Calculated properties

According to CCSD(T)//PBE0-D3(BJ), the gas-phase reaction SiH3(NHiPr) → SiH2 + iPrNH2 (remark: not checked against measurements) has an enthalpy change of the reaction at 298 K of 270.9 kJ mol⁻¹.